First-principles data

Within DFT-HSE06, orthorhombic TlCdBr3(001) surface (Pnma, #62) (22.8 Å slab) is found to have a calculated direct gap E_g,dir of 3.897 eV.